Computed values

r2SCAN+rVV10 shifted to the HSE06 gap run on triclinic C12H13BF2O4 in No. 2 finished: calculated offset of the absorption onset above the band gap = 0.04 eV, energy at which direct absorption first reaches 10 per micrometre = 3.52 eV, direct contribution to the absorption coefficient at 589 nm = 0.00 per μm, ideal PCE at 0.5 μm absorber thickness (direct transitions only) = 1.2 %
DFT-r2SCAN run on La6Co3Ga in P21/m finished: V_zz at the Ga nucleus = 7.42 ×10²¹ V/m², asymmetry parameter of the electric field gradient at Ga = 0.29, magnitude of e²qQ/h at the Ga site = 30.7 MHz, highest Ga NQR frequency = 15.6 MHz